DFT results

r2SCAN+rVV10 predicts that atomic H adsorbed on GaAs(100)-(2×2), ending in As dimers with one H each (coverage 0.78 per nm²) (remark: at best metastable, as a reacted form is lower in r2SCAN+rVV10; a bond of the surface opens) has a shortest bond from adsorbate H to surface As of 1.51 Å.